orthorhombic NaIn$_3$Cl$_4$ (Pmn2$_1$) | r2SCAN+rVV10 | mean Na Bader volume 10.5 Å³ | mean In Bader volume 31.1 Å³ | mean Cl Bader volume 34.5 Å³
tetragonal Sr$_2$Pd$_3$GeSb$_4$ (P$\bar{4}$m2) | DFT-r2SCAN | Sr 4d contribution to N(E$_F$) in states per eV per Sr atom 0.18 | Pd 4d contribution to N(E$_F$) in states per eV per Pd atom 0.26 | Ge 4s contribution to N(E$_F$) in states per eV per Ge atom 0.081 | Ge 4p contribution to N(E$_F$) in states per eV per Ge atom 0.22 | Sb 5s contribution to N(E$_F$) in states per eV per Sb atom 0.039 | Sb 5p contribution to N(E$_F$) in states per eV per Sb atom 0.39